DFT results

| compound | symmetry | case | theory | surface energy per unit area [J/m^2] |
|---|---|---|---|---|
| Lu5In3 | P63/mcm | (10-11) surface | r²SCAN | 1.23 |